Simulation summary

r2SCAN+rVV10 predicts that the AlN(0001) surface precovered with 3/4 ML OH and 1/4 ML H2O atop Al, with 8.0 HCl per nm² then adsorbed (1.00 nm² cell) (remark: a rebuilt layer, which a real surface needn't reach; from a provisional projection; the polar slab has an unscreened field; the starting surface has a lower form) has a mean Cl-Al ICOHP (added Cl bonded to 1 Al) of -6.95 eV and a mean Cl-Al bond order ICOBI (added Cl bonded to 1 Al) of 0.79.